First-principles data

- BaMg₂Tl [Fm3̄m], (110) slab, film 8.1 angstroms in thickness: r2SCAN work function Φ 3.12 eV
- Ti₃InN₄ [Pm3̄m], substitutional C impurity at the N site (C_N) (next to 6 Ti), sublattice concentration 1/16: PBEsol electronic density of states near the Fermi level (within about 0.4 eV) 0.428 states/eV per atom
- Al₂InGa₃P₆ [Cm]: r2SCAN volume per atom 21.5 A^3/atom
- LaCu₂ [P6/mmm]: PBEsol electronic density of states near the Fermi level (within about 0.4 eV) 0.649 states/eV per atom